DFT results

* rearranged form of amorphous Al2O3 with F, recoil ejection of AlF2 from the surface, kick along the outward normal to the group AlF2 as a whole with ligands that it shared with its neighbours, which has 4 Al-O and 2 F-Al bonds to the surface and whose Al lies 2.99 Å below the highest atom, 1.11 nm² cell at 0 K, one trajectory after a recoil of 22.45 eV: r2SCAN molecular dynamics (remark: a learned potential made the glass) outward z-displacement of AlF$_2$ at time 6.69 fs 0.54 Å, outward z-displacement of AlF$_2$ at time 13.68 fs 1.06 Å, outward z-displacement of AlF$_2$ at time 20.86 fs 1.54 Å, outward z-displacement of AlF$_2$ at time 29.38 fs 2.07 Å, outward z-displacement of AlF$_2$ at time 37.49 fs 2.54 Å, outward z-displacement of AlF$_2$ at time 47.6 fs 3.07 Å